Calculated properties

## Ni2AgAu (P2/m)
PBEsol+DMFT results
long-time d-shell moment in the paramagnet (maximum over sites): 0.547 Bohr magnetons
largest equal-time local magnetic moment of any d shell: 1.023 Bohr magnetons
quasiparticle mass renormalization: 3.427

## YNbSe4 (I4_1/a)
PBEsol+DMFT results
long-time d-shell moment in the paramagnet (maximum over sites): 0.000 Bohr magnetons
largest equal-time local magnetic moment of any d shell: 1.668 Bohr magnetons

## beta-nickel monoaluminide, applied [110]–[001] shear of +4.5%
PBEsol+DMFT results
long-time d-shell moment in the paramagnet (maximum over sites): 0.050 Bohr magnetons
largest equal-time local magnetic moment of any d shell: 0.929 Bohr magnetons
quasiparticle mass renormalization: 1.158

## Sc2Co2MnFeGe4 (C222)
PBEsol+DMFT results
remark: not the ground state
long-time d-shell moment in the paramagnet (maximum over sites): 2.794 Bohr magnetons
largest equal-time local magnetic moment of any d shell: 3.118 Bohr magnetons

## RhPt2Zn4 (I4/mmm)
PBEsol+DMFT results
long-time d-shell moment in the paramagnet (maximum over sites): 0.025 Bohr magnetons
largest equal-time local magnetic moment of any d shell: 1.013 Bohr magnetons
quasiparticle mass renormalization: 1.015

## CoAg5 (Cmmm)
PBEsol+DMFT results
remark: not the ground state
long-time d-shell moment in the paramagnet (maximum over sites): 1.877 Bohr magnetons
largest equal-time local magnetic moment of any d shell: 1.953 Bohr magnetons

## Mn3PtAs (P-4m2)
PBEsol+DMFT results
long-time d-shell moment in the paramagnet (maximum over sites): 3.604 Bohr magnetons
largest equal-time local magnetic moment of any d shell: 3.759 Bohr magnetons

## HfIrPtNi (Pmmm), same cell size and shape as TiIrPtNi
PBEsol+DMFT results
long-time d-shell moment in the paramagnet (maximum over sites): 0.181 Bohr magnetons
largest equal-time local magnetic moment of any d shell: 1.040 Bohr magnetons
quasiparticle mass renormalization: 1.322

## Au3NbTe4 (P-43m), (110) plane strained biaxially by -3%
PBEsol+DMFT results
long-time d-shell moment in the paramagnet (maximum over sites): 0.000 Bohr magnetons
largest equal-time local magnetic moment of any d shell: 1.747 Bohr magnetons

## NdNi4Cd (F-43m)
PBEsol+DMFT results
long-time d-shell moment in the paramagnet (maximum over sites): 0.121 Bohr magnetons
largest equal-time local magnetic moment of any d shell: 0.996 Bohr magnetons
quasiparticle mass renormalization: 1.623

## RuPdNi2 (P4/mmm)
PBEsol+DMFT results
long-time d-shell moment in the paramagnet (maximum over sites): 0.589 Bohr magnetons
largest equal-time local magnetic moment of any d shell: 1.649 Bohr magnetons
quasiparticle mass renormalization: 1.676

## Zr3VC4 (Cmmm), same cell size and shape as Zr3TaC4
PBEsol+DMFT results
long-time d-shell moment in the paramagnet (maximum over sites): 0.233 Bohr magnetons
largest equal-time local magnetic moment of any d shell: 1.751 Bohr magnetons
quasiparticle mass renormalization: 1.141